DFT results

According to r2SCAN ΔSCF, strontium substituting for hafnium in ordered Hf0.5Zr0.5O2 (No. 7) (polar orthorhombic phase, Hf and Zr in alternate (001) planes, charge -2, atom: Zr with 7 O at 1.99 to 2.36 Å, 3.7 Å from the defect) (remark: such values missed their lab check, which had only other elements) has a core-level Zr 3d binding-energy shift (relative to the perfect crystal) of -0.50 eV, an initial-state part of the Zr 3d shift (relative to the perfect crystal) of -0.53 eV and a final-state (screening) part of the Zr 3d shift (relative to the perfect crystal) of 0.03 eV.

At the transition-state theory on PBEsol with r2SCAN+rVV10's prefactor level, a single Mo adatom at a B step (with a triangular microfacet) of Ir(111) (remark: the same calculation in r2SCAN+rVV10 missed its lab check on barriers; the prefactor is assumed, and may be tenfold off) shows a rate per path of descending the step by exchange (25 °C) of 3e+06 s⁻¹, a rate per path of descending the step by exchange (100 °C) of 5e+07 s⁻¹, a rate per path of descending the step by exchange (250 °C) of 1.2e+09 s⁻¹ and a rate per path of descending the step by exchange (400 °C) of 7.4e+09 s⁻¹.